Simulation summary

1. Ca<sub>4</sub>RuO<sub>6</sub> (11-20) surface [R-3c]: r²SCAN specific surface energy 0.99 J/m2
2. YVO4 [I41/amd], element: Li: the filling of voids (r²SCAN) inserted Li per f.u. 1
3. Sc<sub>24</sub>Ti<sub>8</sub>N<sub>33</sub> [Fmm2], non-spin-polarized: r²SCAN V/N 10.8 Å3/atom
4. Er<sub>4</sub>SiTe<sub>3</sub> [Cmmm]: r²SCAN density ρ 8.17 g/cc, formation energy ΔE<sub>cp</sub> relative to the most competing phases 7 meV/atom, D(E<sub>F</sub>) 0.38 per eV per atom
5. ordered AgIn<sub>0.5</sub>Al<sub>0.5</sub>TeSe [C2]: r²SCAN+rVV10 density ρ 5.56 g/cc, formation energy ΔE<sub>cp</sub> relative to the most competing phases 48 meV/atom, crystal binding energy relative to isolated atoms 3.36 eV per atom
6. Ca<sub>2</sub>Ir<sub>2</sub>Ga [Immm]: r²SCAN+rVV10 elongation of the equilibrium crystal shape 1.1, ECS flatness 1.2, proportion of the equilibrium particle surface occupied by the dominant facet type 31 %, ⟨γ⟩_Wulff 1.333 J/m2, E<sub>f</sub> of a 5 nm nanoparticle -0.390 eV per atom, sphericity (Wulff construction) 0.94
7. Ta<sub>3</sub>Si<sub>2</sub> [P4/mbm]: r²SCAN elongation of the equilibrium crystal shape 1, ECS flatness 1.05, ⟨γ⟩_Wulff 2.218 J/m2, E<sub>f</sub> of a 5 nm nanoparticle -0.335 eV per atom, sphericity (Wulff construction) 0.95
8. CrAl3 [I4/mmm]: r²SCAN V/N 14.7 Å3/atom
9. Ti<sub>3</sub>SbN [Cmcm]: r²SCAN magnetic moment per atom 0.00 Bohr magnetons per atom
10. CuScS<sub>2</sub> (10-13) surface [P3m1]: r²SCAN specific surface energy 0.60 J/m2
11. AgCu<sub>3</sub>In<sub>4</sub>Te<sub>8</sub> [P1], Se<sub>i</sub>: the study of a defect (r²SCAN+rVV10, against HSE06's band edges) defect formation enthalpy at mid-gap E<sub>F</sub> under the growth conditions most favourable to the defect 1.64 eV, midgap interstitial formation energy E<sub>form</sub> relative to the elemental phase 1.23 eV
12. Zr<sub>2</sub>CdIn<sub>3</sub> [Cmmm]: r²SCAN density ρ 8.10 g/cc, formation energy ΔE<sub>cp</sub> relative to the most competing phases -9 meV/atom, crystal binding energy relative to isolated atoms 3.66 eV per atom, D(E<sub>F</sub>) 0.39 per eV per atom